Simulation summary

We ran r2SCAN+rVV10 on a SnTe$_3$(102) slab (P2$_1$/m) and found that its surface formation energy is 0.29 J/m^2.
When Cs$_3$Bi$_7$Se$_{12}$ (Cm) is calculated with hybrid DFT (HSE06), the calculated energy gap is 1.16 eV.
When RbSc(SO$_4$)$_2$ (P-3m1) is calculated with r2SCAN+rVV10, the mass density is 2.89 g/cm³, the formation energy with respect to competing phases is 16 meV/atom and the cohesive energy per atom is 5.08 eV atom⁻¹.
When a copper-site vacancy (VCu) in CuAlSeS (I2$_1$2$_1$2$_1$) is calculated with a hydrogen-like model (on r2SCAN+rVV10's band mass) (remark: a hydrogen-like estimate), the acceptor energy level E$_A$ measured from the top of the valence band is 0.15 eV and the ionization energy of the deepest defect level, measured from the nearer band edge is 0.15 eV.
We ran r2SCAN+rVV10 on HgBeTe2 (I-42d) and found that its net magnetization is 0.00 Bohr magnetons per atom.
When Na$_2$ZnSnO$_4$ (Pc) is calculated with hybrid DFT (HSE06), the calculated energy gap is 3.47 eV.
We ran linear response in r2SCAN on Ti3Ni2Zn3 (R-3m) (spin-orbit: if heavy) and found that its electron-phonon coupling constant is 0.30.
When Ga$_4$GeSb$_2$Se (I-42m) (temperature: 600, carriers: electrons, doping: 19) is calculated with DFT (r2SCAN), the best-to-worst-axis S²σ ratio at 600 K from AMSET, at the electron concentration that maximizes the best-axis S²σ is 1.1, the CBM deformation potential E$_{def}$ is 5.3 eV, the electronic relative permittivity ε$_{el}$ provided to AMSET is 14.8, the static relative permittivity supplied to AMSET is 17.7 and the effective polar phonon energy is 24 meV.